Q: What does HSE12s give for MgScGa intermetallic (No. 194)?
A: The density of states within about 0.2 eV of the Fermi level is 0.165 states/eV per atom.

Q: What does TM give for the (110) surface of HfZrBi (I4mm) (5.3 Å film) (remark: doubtful)?
A: The density of states within about 0.2 eV of the Fermi level is 1.106 states/eV per atom.

Task: estimate the HSE12 result for Hf5Se4 (I4/m).
Answer: density of states within about 0.2 eV of the Fermi level 0.281 states/eV per atom

Task: estimate the DFT-HSE06 result for the (100) surface of Au3Ge2 (P-1) (19.5 Å film).
Answer: density of states within about 0.2 eV of the Fermi level 0.292 states/eV per atom

Q: What does HSE03+SOC give for the (100) surface of Y2Pt2Bi intermetallic (No. 127) (11.8 Å thick film)?
A: The density of states within about 0.2 eV of the Fermi level is 0.393 states/eV per atom.

Q: What does DFT-r2SCAN give for the (110) surface of Zr5RhZn4 (P4/mmm) (9.4 Å film)?
A: The density of states within about 0.2 eV of the Fermi level is 0.856 states/eV per atom.

Q: What does optB86b-vdW give for the (10-11) hexagonal magnesium diboride surface (12.7 Å thick film)?
A: The density of states within about 0.2 eV of the Fermi level is 0.249 states/eV per atom.

Q: What does DFT-PBEsol give for TiCoGeSi (No. 31)?
A: The density of states within about 0.2 eV of the Fermi level is 0.546 states/eV per atom.

Task: estimate the DFT-r2SCAN result for a (0001) film of TaCo2Ni (about 12 Å thick (on the ordered crystal's own axes), with Cu for the outermost Co).
Answer: density of states within about 0.2 eV of the Fermi level 0.657 states/eV per atom

Task: estimate the DFT-PBEsol result for the (0001) surface of strontium rhodium nitride (Sr3RhN3) (No. 176) (5.3 Å thick film).
Answer: density of states within about 0.2 eV of the Fermi level 1.246 states/eV per atom

Task: estimate the r2SCAN+D3(BJ) result for Ti3RuPd4 (P4/mmm).
Answer: density of states within about 0.2 eV of the Fermi level 0.488 states/eV per atom

Q: What does MS1 give for Nb2Pt (I4/mcm)?
A: The density of states within about 0.2 eV of the Fermi level is 0.850 states/eV per atom.

Q: What does HISS give for the (110) tetragonal germanium monophosphide surface (12.5 Å thick film)?
A: The density of states within about 0.2 eV of the Fermi level is 0.329 states/eV per atom.

Q: What does r2SCAN+SOC give for the (100) surface of U2Ru2Sn (P4/mbm) (7.5 Å film)?
A: The density of states within about 0.2 eV of the Fermi level is 1.949 states/eV per atom.

Task: estimate the OFR2 result for LaPd2Ga intermetallic (No. 194).
Answer: density of states within about 0.2 eV of the Fermi level 0.529 states/eV per atom

Q: What does DFT-PBEsol give for the (100) surface of Y2Cr2CSi2 (C2/m) (8.5 Å film)?
A: The density of states within about 0.2 eV of the Fermi level is 0.762 states/eV per atom, the spin polarisation near the Fermi level is 22.07 % and the largest spin moment on one atom is 2.237 μB.

Q: What does r2SCAN+rVV10 give for a two-dimensional (2D) nanosheet of HfSbS4 (No. 12) (2 layers thick)?
A: The density of states within about 0.2 eV of the Fermi level is 0.301 states/eV per atom.

Q: What does r2SCAN+SOC give for a (0001) film of Li (about 15 Å thick, with Ag for the outermost Li)?
A: The density of states within about 0.2 eV of the Fermi level is 0.356 states/eV per atom.

Q: What does DFT-r2SCAN give for the (101) surface of AuCu intermetallic (No. 141) (10.3 Å thick film)?
A: The density of states within about 0.2 eV of the Fermi level is 0.293 states/eV per atom.

Task: estimate the DFT-PBEsol result for the (010) surface of V11Cr intermetallic (No. 65) (12.5 Å thick film).
Answer: density of states within about 0.2 eV of the Fermi level 1.567 states/eV per atom

Task: estimate the DFT-PBEsol result for Ta2WB2 (P4/mbm).
Answer: density of states within about 0.2 eV of the Fermi level 0.225 states/eV per atom, shear modulus (Hill average) 220.1 GPa, Young's modulus (Hill average) 533.0 GPa, elastic constant C11 620.3 GPa, elastic constant C12 133.6 GPa and elastic constant C13 179.8 GPa

Task: estimate the DFT-r2SCAN result for the (100) surface of HfPtZn intermetallic (No. 63) (8.6 Å thick film) (remark: doubtful).
Answer: density of states within about 0.2 eV of the Fermi level 0.588 states/eV per atom

Q: What does HSE12+SOC give for Ni2AuSn2 intermetallic (No. 156)?
A: The density of states within about 0.2 eV of the Fermi level is 0.263 states/eV per atom.

Task: estimate the DFT (LDA) result for the (101) surface of strontium manganese antimonide (SrMnSb2) (No. 129) (4.1 Å thick film) (remark: not the ground state).
Answer: density of states within about 0.2 eV of the Fermi level 0.648 states/eV per atom, spin polarisation near the Fermi level -36.71 % and largest spin moment on one atom 3.353 μB